Calculations on hafnium on the zinc site (Hf_Zn) in wurtzite ZnO (P6_3mc) (charge +2, no free-carrier scattering, 1e20 defects/cm³, 300 K, relaxation-time approximation) with PBEsol (partly with r²SCAN force constants) + T-matrix and Boltzmann transport (remark: the same calculation in r2SCAN missed its lab check on dopants that give free carriers; the defect's scattering is probably a little low; the change in the bonds probably reaches beyond the atoms calculated) yield a phonon frequency (below which 50% of the heat is carried) of 2.2 THz and a phonon mean free path (below which 50% of the heat is carried) of 39 nm.